Simulation summary

Tl₃YAs₂O₆ [P3̄m1] by HSE06 => theoretical least direct gap 3.53 eV, theoretical band gap with spin-orbit coupling 3.22 eV, theoretical least direct gap with spin-orbit coupling 3.33 eV
SrAg₆In₂ [P4/mmm] by r2SCAN => states at the Fermi level 0.38 per eV per atom